Compound & Space group & Case & Theory & Remark & Result \\
\hline
non-crystalline In–Ga–Zn oxide with [In]:[Ga]:[Zn] = 1:3:6 & - & Ga atom (with a share of the trapped electrons; neighbours O at 1.88, 1.88 and 1.91 Å; nearest metal Ga at 2.53 Å; 1.62 Å from the defect) at an O vacancy (charge 0; the missing O was bonded to 1 In, 2 Ga and 1 Zn; nearest metals Ga at 1.6 Å, Ga at 1.7 Å, Zn at 1.8 Å, In at 2.8 Å and Ga at 3.2 Å) & LAK ΔSCF on r2SCAN geometries & not checked against measurements; a learned potential made the glass & core-electron binding energy shift ΔCEBE of Ga 2p from the Ga mean in the defect-free film 0.09 eV \\
Na–Se pair (neutral atoms, isolated) & - & lowest state found, repulsive part of V(R), classical collision of moving Na with stationary Se, lab-frame projectile energy & scalar-relativistic r2SCAN & not checked against measurements & S$_n$ at 129 eV 133 eV Å²; S$_n$ at 387 eV 236 eV Å²; S$_n$ at 1291 eV 387 eV Å²; S$_n$ at 3873 eV 527 eV Å² \\
non-crystalline In–Ga–Zn oxide with [In]:[Ga]:[Zn] = 4:2:3 & - & Ga atom (bonded to 4 O; 3.36 Å from the defect) at an O vacancy holding one H (charge -1; as H on metal; the missing O was bonded to 3 In; nearest metals In at 1.4 Å, In at 2.1 Å, In at 2.3 Å, Zn at 2.9 Å and Zn at 3.3 Å) & LAK on r2SCAN geometries & such values missed their lab check; a learned potential made the glass; it may ionize in a larger cell; metals trap two of the electrons, and in HSE06 such forms are almost never as stable as charge +1 & ⁷¹Ga C_Q 15.7 MHz \\
F on O's site in amorphous In-Ga-Zn oxide (In:Ga:Zn = 1:4:1) & - & at an O site originally bonded to Ga at 1.88 Å, Ga at 1.89 Å, Ga at 2.00 Å & HISS & a learned potential made the glass; not checked against measurements; one site in one model; may include the glass's own relaxation; the ion has left its site, so it's more like an interstitial near a neutral vacancy; includes a lasting rearrangement of the glass & transition level ε(+1/-1) measured down from the CBM -0.06 eV \\
reaction dmap* → CH3N(CH3)CH2C(CH3)O* + H* on Al-terminated θ-CuAl2(001) & - & dmap: 1-dimethylamino-2-propoxide & harmonic transition-state theory on RPBE//rev-vdW-DF2 & the saddle has no imaginary mode on a rigid slab & log10 k$_f$(200 °C) in s⁻¹ -4.0; log10 k$_f$(300 °C) in s⁻¹ -1.0; log10 k$_f$(400 °C) in s⁻¹ 1.1; lg(k$_{rev}$/s⁻¹) at 300 °C, site-normalised, unit coverages 1.7 \\
P21/c HfO$_2$ with 6.25% of the cations replaced by Gd, charge-balanced by O vacancies at 1.56% site concentration & - & epitaxially strained to the (111) plane of the polar phase at -2% biaxial strain, in its own lowest-energy orientation, single Hf$_{30}$Gd$_2$O$_{63}$ SQS & DFT-r2SCAN & not checked against measurements; the monoclinic phase is strongly distorted & orientationally averaged static dielectric constant, clamped cell 21.6; low-frequency clamped dielectric constant normal to the film, long axis at about 55° and twofold axis at about 55° to the normal, normal within its acute angle 22.1; direction-averaged optical permittivity 4.52; lowest principal clamped static permittivity ε^S 16.6; intermediate principal value of the clamped static dielectric tensor 21.0; largest principal static ε$_r$ at constant strain 27.3 \\
H-elimination step SiHOCH(CH$_2$N(CH$_3$)$_2$)(CH$_3$)(ad) → SiOCH(CH$_2$N(CH$_3$)$_2$)(CH$_3$)(ad) + H(ad) on the Ni termination of δ-Ni$_2$Si(100) (axis convention b < a < c) & - & - & rev-vdW-DF2 & this method missed its lab check; no saddle, as the path falls straight to the products & E$_a$ along the proposed path (from the adsorbed reactant) 0.25 eV \\
wurtzite GaN with Mg on 4.17% of the cation sites and Ti on 4.17% of the cation sites & - & stress-free, one quasi-random Ga44Mg2Ti2N48 cell & DFT-HSE06 & not checked against measurements & a-axis lattice constant 3.196 Å; c-axis lattice constant 5.180 Å \\
bare Mo(110) & - & reaction MoCl4* → MoCl3* + Cl* (further dissociation; following MoCl5 → MoCl4* + Cl*; the grafted Mo is bonded to four Mo of the surface), 1.12 nm² cell & r2SCAN+rVV10 & not checked against measurements & E$_{act}$ 0.20 eV \\
the reaction SiH3I* → SiH2I* + H* on Ru/Si-terminated CsCl-type RuSi(110) & - & - & rev-vdW-DF2 & not checked against measurements; a pose with a barely broken bond is lower & reaction energy for separately adsorbed reactants and products -0.11 eV \\
OH-terminated m-HfO$_2$($\bar{1}$11) (terminal OH: 2.3 nm⁻², bridging OH: 2.3 nm⁻²) & - & surface O atom (bonded to 3 Hf, and to Mo of the adsorbate; 1.3 Å below the adsorbate-free surface's top heavy atom) beside the adsorbed product of the step O-H* + Mo(NtBu)2(NMe2)2 → O-Mo(NtBu)2(NMe2)* + HNMe2, coverage 0.76 × 10¹⁴ cm⁻² & r2SCAN+rVV10 & the product may have lower forms & shortest O–Hf bond 2.16 Å; largest bonded O–Hf distance 2.23 Å; O–Mo bond length to the adsorbate 2.20 Å \\
CH3C(CH2)NC(CH3)NC(CH2)CH2 adsorbed on Cu(111) & - & - & r2SCAN+rVV10//rev-vdW-DF2 & the same calculation in rev-vdW-DF2 missed its lab check & formation energy referenced to gas-phase CH$_4$, NH$_3$ and H$_2$ 9.25 eV \\
L12 Pt3Zn & Pm-3m & r2SCAN structure & r2SCAN + spin-orbit coupling + Boltzmann transport with a constant mean free path & the same calculation in r2SCAN missed its lab check & low-field ordinary Hall constant at 295 K (positive if hole-like) 0.032 ×10⁻¹⁰ m³/C \\
freestanding AlN thin film with (100) surfaces and 6 cation layers derived from the Fm-3m rocksalt structure & - & clean slab & r2SCAN+rVV10 & not checked against measurements; the k-mesh can miss a band edge & average ionization potential of the two surfaces 4.94 eV; electron affinity averaged over both surfaces 1.13 eV; computed energy gap (counting any surface states) 3.80 eV \\
O interstitial defect in amorphous InGaZnO$_4$, cooling rate = 3 K/ps & - & local structure when q = 0: peroxide unit, one O bound to Ga/In at 2.02/2.22 Å, the other to In/In at 2.16/2.24 Å & HSE06 (relaxed in HSE06) & a learned potential made the glass; not checked against measurements, and a related check on crystals missed; one site in one model & correlation energy U -0.52 eV \\
GaN (P63mc) with Be on 6.25% of the Ga sites (2.7×10²¹ cm⁻³) & - & periodic array of neutral dopants, at the undoped r2SCAN lattice, no spin-orbit coupling & HSE06 on r2SCAN geometries & not checked against measurements; the Fermi level is uncertain & distance of E$_F$ below the VB edge 0.276 eV; conduction band minimum relative to the Fermi level 3.371 eV \\
F–La pair (neutral atoms, isolated) & - & lowest electronic state found, relative to the separated-atom limit & scalar-relativistic CCSD(T) & not checked against measurements & pair potential V(r) at r = 1.2 Å 21.26 eV; pair potential V(r) at r = 1.3 Å 10.67 eV; pair potential V(r) at r = 1.4 Å 3.978 eV; pair potential V(r) at r = 1.5 Å -0.360 eV; pair potential V(r) at r = 1.6 Å -3.183 eV \\
anatase (TiO$_2$) & - & tin incorporated on the titanium sublattice, charge +1, spin 1/2, about C2v symmetry, nucleus: O with 3 Ti at 1.92 to 1.99 Å, 2.71 Å from the atom with the most spin, mean of 4 alike & PBEsol on HSE06 geometries & - & isotropic hyperfine interaction with the oxygen-17 nucleus -6.48 MHz; ¹⁷O dipolar hyperfine coupling T (A∥ = a$_{iso}$ + 2T) -11.0 MHz; ∫(ρ↑ − ρ↓) dV over the atom's Voronoi cell 0.071 electrons \\
C54-TiSi$_2$ & - & hydrogen interstitial, in the most stable geometry along its diffusion pathway & DFT-r2SCAN & a rival form or path lies close; not checked against measurements & trace of the relaxation volume tensor 2.3 Å^3 \\
gas-phase formation of WO(SiH$_3$)Cl$_3$ and HCl from WOCl$_4$ and SiH$_4$ by silylation & - & - & transition-state theory with Eckart tunneling on r2SCAN-D4//ωB97X-D3(BJ) (ωB97X-V for some structures) & not checked against measurements & base-10 logarithm of the limiting high-pressure rate constant k$_∞$ in cm³ molecule⁻¹ s⁻¹ at 100 °C -30.1; base-10 logarithm of the limiting high-pressure rate constant k$_∞$ in cm³ molecule⁻¹ s⁻¹ at 200 °C -26.4; base-10 logarithm of the limiting high-pressure rate constant k$_∞$ in cm³ molecule⁻¹ s⁻¹ at 300 °C -24.0; base-10 logarithm of the limiting high-pressure rate constant k$_∞$ in cm³ molecule⁻¹ s⁻¹ at 400 °C -22.2 \\
bare α-Al2O3(0001) & - & C atom (bonded to H and 2 C; one of 5 alike) of intact adsorbed benzene, coverage 0.73 per nm² & r2SCAN+rVV10 & - & C-H bond distance 1.08 Å; r(C-C) 1.39 Å; height z (z = 0 at the top heavy atom of the adsorbate-free surface) 3.0 Å \\
aqueous complex-formation reaction Cu(H$_2$O)$_4$⁺ + C$_6$H$_4$NO$_2$⁻ = Cu(C$_6$H$_4$NO$_2$)(H$_2$O)⁰ + 3 H$_2$O & - & ligand, in any protonation state: picolinate & PBE0-D3(BJ)/SMD//B3LYP-D4 with 12 explicit outer waters & the same calculation in ωB97M-V/SMD missed its lab check; the method's mean absolute error on like measurements is 2.2 log units & binding constant expressed as log10 K at 25 °C 7.3 \\
beta-Si$_3$N$_4$ & - & iridium interstitial, minimum-energy configuration at every charge state & DFT-HSE06 & not checked against measurements & transition level ε(+1/0) measured from the VBM 3.13 eV; pressure coefficient of the energy separation from the VBM up to the (+1/0) level 7 meV/GPa; pressure coefficient of E$_C$ − ε(+1/0) 6 meV/GPa \\
the gas-phase dissociation CH2BrI⁺ (rearranged) → CHBrI + H⁺ & - & - & ωB97M-V//ωB97X-D3(BJ) & not checked against measurements & ΔE of dissociation at 0 K 8.10 eV \\
slab of Si(111) in which every first-layer atom is bonded to one CH$_3$ & - & etch step (*Si)3Si(CH3) + H2O(g) + H2O(g) → (*Si)2Si(CH3)(OH) + *SiH + H2O(g) (H2O breaking the Si-Si back bond, with a second H2O as the proton's relay), supercell cross-section 1.15 nm² & HSE06-D3(BJ)//r2SCAN+rVV10 with a ωB97M-V cluster correction & r2SCAN+rVV10 missed its lab check on barriers; a higher saddle may lie on the way; the saddle covers only a later part of the step; the saddle covers only part of the step & backward barrier from the surface-bound products 2.72 eV \\
atomic Cl adsorbed on Al/Ni-terminated NiAl(110) precovered with 7.5 AlCl per nm² & - & cell cross-section 0.94 nm^2 & RPBE//rev-vdW-DF2 & the same calculation in rev-vdW-DF2 missed its lab check on clean surfaces; the layer rearranges into a higher form than its reference, and a lower one may exist; an adsorbed state may be short-lived & binding energy to the surface (negative if bound) -1.40 eV; change in adsorption energy relative to the clean surface (positive = weaker binding) 1.37 eV \\
near-surface outward diffusion of atomic H in the Si-terminated CoSi$_2$(111) slab & - & H coverage 10.1 nm⁻² (5 per cell), least strongly bound atom, lowest-energy site at depth 2.58–5.16 Å → lowest-energy subsurface site at depth ≤ 2.58 Å, others stay on the surface & rev-vdW-DF2 & not checked against measurements; the thin clean slab is slightly more stable with its upper planes slid & zero-point-exclusive overall barrier height 0.28 eV; zero-point energy correction to the barrier -0.02 eV; pre-exponential factor at 300 °C 7.7e+12 s⁻¹ \\
organosilicate glass (SiCOH) with 25% of its bridges as Si-CH$_2$-Si (Si$_{32}$C$_{16}$O$_{48}$H$_{32}$ model) & - & reaction Si-C + H2 → Si-H + H-C of one molecule with one Si-C bond, one representative site, d(Si–C) = 1.86 Å, attacked Si bound to 2 O + 2 C, leaving C to 2 H + 2 Si, ∠Si–C–X = 107°, 110°, 115° & r2SCAN+rVV10 & the glass is a bond-switching model; other bonds change too & ZPE correction to the barrier measured from the separated reactants (free gas and empty glass) 0.14 eV \\
intermetallic Zr$_3$Ga$_5$ & Cmcm & r²SCAN geometry, b < a < c setting & r2SCAN + spin-orbit coupling & - & areal ballistic conductance for transport normal to the (001) plane 0.345 ×10¹⁵ S/m²; areal ballistic conductance for transport normal to the (100) plane 0.310 ×10¹⁵ S/m²; areal ballistic conductance for transport normal to the (010) plane 0.308 ×10¹⁵ S/m²; areal ballistic conductance for transport normal to the (110) plane 0.310 ×10¹⁵ S/m²; areal ballistic conductance for transport normal to the (101) plane 0.330 ×10¹⁵ S/m²; areal ballistic conductance for transport normal to the (011) plane 0.330 ×10¹⁵ S/m² \\
the reaction (Cp)* + O* → cyclo[CCHCHCHCH]* + OH* on Ir(211) & - & - & RPBE//rev-vdW-DF2 & - & E$_{act}$ vs. separately adsorbed reactants 2.19 eV \\
amorphous SiO2 & - & one CH4 molecule, at one cell's lowest site, centred 3.51 Å from the nearest atom of the undisturbed glass, closest contact H to O 2.87 Å & PBE0-D3(BJ) on r2SCAN+rVV10 geometries & not checked against measurements; a learned potential made the glass & insertion energy (from the gas phase, negative when bound) -0.40 eV \\
hexagonal GaN & - & migration of the titanium interstitial, path: the lowest for long-range travel within one plane, charge +2 & DFT-r2SCAN & a change of spin could lower the barrier; not checked against measurements & migration barrier 1.97 eV; ΔV$_m$ (> 0 if the migration barrier rises under compression) 6.7 Å^3 \\